Computed values

Task: estimate the r2SCAN result for VFe$_{14}$Al (Cmmm).
Answer: G 78 GPa and E 202 GPa

Q: What does r2SCAN+rVV10 give for CsPt$_{2}$Te$_{3}$ (R$\bar{3}$m)?
A: The G is 15 GPa and the E is 38 GPa.

Task: estimate the r2SCAN+rVV10 result for InGeAs (Imm2).
Answer: G 34 GPa and E 87 GPa

Task: estimate the r2SCAN result for Au$_{2}$S (Pn$\bar{3}$m).
Answer: G 5 GPa and E 14 GPa

Q: What does r2SCAN give for Ba$_{4}$Pd$_{5}$PtP$_{6}$ (Immm)?
A: The G is 42 GPa and the E is 109 GPa.

Q: What does r2SCAN+rVV10 give for wulfenite (PbMoO$_{4}$)?
A: The G is 28 GPa and the E is 75 GPa.
Measurements on it find a shear modulus of 24 GPa and a Young's modulus of 66 GPa.

Task: estimate the r2SCAN result for Ca4Au5Ge3 (P-6m2).
Answer: G 35 GPa and E 89 GPa

Q: What does r2SCAN give for CsSmCdSe$_{3}$ (Cmcm)?
A: The G is 15 GPa and the E is 37 GPa.

Task: estimate the r2SCAN result for MoAs (P$\bar{6}$m2).
Answer: G 118 GPa and E 295 GPa

Task: estimate the r2SCAN result for Cr$_{2}$GaC MAX phase (nonmagnetic calculation).
Answer: G 136 GPa and E 333 GPa

Q: What does r2SCAN give for Co8H (P-3m1)?
A: The G is 100 GPa and the E is 259 GPa.

Q: What does r2SCAN+U give for ErCrO$_{4}$ (I4$_{1}$/a)?
A: The G is 66 GPa and the E is 174 GPa.

Q: What does r2SCAN give for HfVO$_{4}$ (P2/c)?
A: The G is 103 GPa and the E is 271 GPa.

Task: estimate the r2SCAN result for Ba$_{3}$In$_{2}$Te$_{2}$S$_{4}$ (Imm2).
Answer: G 14 GPa and E 38 GPa

Task: estimate the r2SCAN result for YAl2N3 (Cmc21).
Answer: G 82 GPa and E 214 GPa

Q: What does PBEsol give for Sc$_{2}$Ti$_{2}$O$_{7}$ (C2/m)?
A: The G is 49 GPa and the E is 131 GPa.

Task: estimate the r2SCAN+rVV10 result for La3InTe6 (Pnnm).
Answer: G 24 GPa and E 63 GPa

Q: What does r2SCAN give for Zr3ZnS (Cmcm)?
A: The G is 39 GPa and the E is 106 GPa.

Task: estimate the r2SCAN result for Zr$_{2}$CuGeSi$_{3}$ (Cmcm).
Answer: G 95 GPa and E 229 GPa

Q: What does r2SCAN+U give for VSiO$_{3}$ (C2/c)?
A: The G is 79 GPa and the E is 202 GPa.

Q: What does r2SCAN give for potassium terbium chloride (K3TbCl6) (No. 14)?
A: The G is 7 GPa and the E is 19 GPa.

Task: estimate the r2SCAN result for Al$_{2}$HfO$_{5}$ (Cmcm).
Answer: G 85 GPa and E 220 GPa

Task: estimate the r2SCAN result for Ta$_{2}$C (P$\bar{3}$1m).
Answer: G 150 GPa and E 382 GPa

Task: estimate the r2SCAN result for PaIr$_{3}$ (Pm$\bar{3}$m).
Answer: G 138 GPa and E 356 GPa

Task: estimate the r2SCAN result for Li2AgSn (F-43m).
Answer: G 27 GPa and E 69 GPa

Task: estimate the r2SCAN+rVV10 result for Y$_{3}$ScS$_{6}$ (R$\bar{3}$).
Answer: G 27 GPa and E 71 GPa

Task: estimate the r2SCAN result for Ti$_{2}$Nb$_{3}$Mo$_{4}$ (P$\bar{3}$m1).
Answer: G 44 GPa and E 124 GPa

Q: What does r2SCAN+U give for K5V3F14 (P4/mnc)?
A: The G is 20 GPa and the E is 50 GPa.

Task: estimate the r2SCAN result for Cs$_{2}$Mg$_{3}$Te$_{4}$ (Ibam).
Answer: G 10 GPa and E 26 GPa

Task: estimate the r2SCAN result for YHf3Ir2 (Pmc21).
Answer: G 42 GPa and E 113 GPa

Q: What does r2SCAN give for DyMn$_{2}$O$_{6}$ (P$\bar{3}$1m)?
A: The G is 62 GPa and the E is 166 GPa.

Task: estimate the r2SCAN result for ordered MgSiAs$_{0.5}$P$_{1.5}$ (C2).
Answer: G 36 GPa and E 94 GPa